formula, symmetry, system, functional, remark, result
EuCdSn (101̄0) surface, #186, 4.2 Å slab, HSE06, -, magnetization M 2.34 Bohr magnetons per atom
Ag₂HgI₄ (101) surface, #121, 5.7 Å slab, LDA, doubtful: it includes the strain energy of another functional's geometry, surface energy σ 0.16 J/m²
AgCd₂GaSe₄ (100) surface, #121, 9.0 Å slab, HSE06, -, mean NN distance 2.466 Å; slab thickness d between the centres of the outermost atoms 9.366 Å; minimum nearest-neighbour distance 2.348 Å
KH4F5, C2/c, -, N12-SX, -, computed maximum gap around the Fermi energy 10.09 eV; computed occupied-unoccupied gap 10.09 eV
Rb₂Au₂SeTe, #38, -, r²SCAN, -, mh* (harmonic average over directions) 0.752 mₑ
Ba₂CuGa₃Ge₄, #115, -, PBEsol, -, density of states within about 0.4 eV of the Fermi energy 0.332 states/eV per atom
CaCo₃Ga₂, #191, "Sr-on-Ca substitution, 1 out of 6", r²SCAN, doubtful, substitutional energy 0.59 eV
SrAuIn, Pnma, -, LDA, doubtful: it includes the strain energy of another functional's geometry, formation enthalpy -0.70 eV/atom
In₂CoNiSb₂, #160, -, MACE-MPA-0 (machine-learned potential), -, softest optical mode frequency at q = 0 (negative if unstable) 71.37 cm-1
WCr₂ (001) surface, #139, 4.4 Å slab, SCAN+rVV10, -, density of states within about 0.2 eV of the Fermi energy 0.776 states/eV per atom; spin polarization near the Fermi level -37.05 %; maximum site-projected spin moment 3.208 μ_B
Zn₁₃Fe₂S₆Se₉, #1, far configuration, HSE06, -, computed maximum gap around the Fermi energy 2.479 eV; computed occupied-unoccupied gap 2.479 eV; M_tot per cell 8 μ_B; maximum site-projected spin moment 3.560 μ_B
Cu4Zn4Al, I4/mmm, "Hg substituting for Zn, 1 in 12", r²SCAN, -, cell parameter a 7.865 Å; c 3.818 Å; average nearest-neighbor distance at the 12-coordinate dopant site 2.706 Å; change in cell volume per atom 2.452 %
ordered CdS₀.₇₅Se₀.₂₅, #8, -, PET-OMat-S (machine-learned potential), -, formation enthalpy -0.64 eV/atom
MnCoNi6, C2/m, "neutral H interstitial, 32-atom cell", LDA, -, density of states within about 0.4 eV of the Fermi energy 1.418 states/eV per atom; spin polarization near the Fermi level -30.06 %; M_tot per cell 31.36 μ_B; maximum site-projected spin moment 2.974 μ_B
TiS2, I4/m, "neutral S vacancy (site 2 of 2), 36-atom cell, S-rich", vdW-DF, doubtful: it includes the strain energy of another functional's geometry, formation enthalpy 2.44 eV
Ge₃Se₄ (010) surface, #12, 9.3 Å slab, MGGAC, -, density of states within about 0.2 eV of the Fermi energy 0.308 states/eV per atom
AgZnGa, I4mm, "Al substituting for Zn, 1 in 9", PET-MAD-S 1.6 (machine-learned potential), -, substitutional energy 0.09 eV
AgInZrTe₃, #2, "P-on-Te substitution (3-fold site), 1 out of 18", PBEsol, -, cell parameter a 4.055 Å; b 8.610 Å; c 9.911 Å; average nearest-neighbor distance at the 3-coordinate dopant site 2.536 Å; change in cell volume per atom -1.755 %
Ni₆SbTe₂ (100) surface, #107, 5.6 Å slab, r²SCAN, -, density of states within about 0.2 eV of the Fermi energy 0.890 states/eV per atom
In₂Al₃P₃As₂ (010) surface, #8, 4.0 Å slab, HSE06, -, electron affinity (EA) 3.41 eV
K₂AgAuZrTe₄, #21, -, HSE06, -, average distance d_avg from Au to the 4 nearest atoms 2.786 Å
1T-VSe₂, -, "Al-on-vanadium substitution, 1 out of 9", r²SCAN, -, density of states within about 0.4 eV of the Fermi energy 0.501 states/eV per atom; spin polarization near the Fermi level 65.34 %; M_tot per cell 8.153 μ_B; maximum site-projected spin moment 1.379 μ_B
Sr2Pt4AlSi3, P-4m2, "neutral Pt vacancy (site 3 of 3), 30-atom cell", r²SCAN, -, average outward displacement of the defect's nearest neighbors 0.038 Å; largest atomic shift in the host crystal 0.511 Å
Ba₂MgUO₆, #225, "neutral H interstitial, 40 atoms/cell", DD-RSH-CAM, -, computed occupied-unoccupied gap 4.201 eV; M_tot per cell 1 μ_B; maximum site-projected spin moment 1.105 μ_B
Ti₅Mo₃, #25, "Mn-on-Ti substitution (site 1 of 4), 1 out of 20", PBEsol, -, density of states within about 0.4 eV of the Fermi energy 1.358 states/eV per atom
Cd2SeTe, P4/nmm, "(100) surface, 8.3 Å film", PBEsol, -, surface energy σ 0.18 J/m²
Pt₇Cu₂, #162, "Au-on-Cu substitution, 1 out of 6", HSE06, doubtful: it includes the strain energy of another functional's geometry, substitutional energy 0.80 eV
CaRuIrSi₂ (100) surface, #119, 4.1 Å slab, PBEsol, -, surface energy σ 2.11 J/m²
VFeSb, #194, -, r²SCAN, -, formation enthalpy 0.19 eV/atom
YFe₄Ge₂, #136, -, r²SCAN, -, magnetization M 1.29 Bohr magnetons per atom
WO₂F₂, -, two-dimensional structure, rVV10+SOC, -, work function 9.15 eV
La₂PdAl₆, -, "slab model of the (101̄0) surface, approximately 10 Å thick, indexed in the ordered unit cell, with Ga on the outermost Al sites", MS0, -, work function 2.98 eV